Simulation summary

| Formula | System | Theory | Remark | Reaction energy (to the adsorbed products) [eV] | Desorption energy of the gaseous product [eV] |
|---|---|---|---|---|---|
| a-SiO₂ with a surface OH coverage of 4.1 per nm² | reaction C4H12NOSi* + H* → C4H13NOSi at a full inhibitor layer of bis(dimethylamino)dimethylsilane (bound by SiMe2(NMe2)2 + H* → SiC4H12N* + C2H7N; 2.1 per nm²), cell footprint 1.45 nm² | optB88-vdW//r2SCAN+rVV10 | r2SCAN+rVV10 missed its lab check on layers' densities and losses; one patch of a glass that a learned potential made; the adsorbed product is no minimum; the slab has a lower form | 1.70 | 0.83 |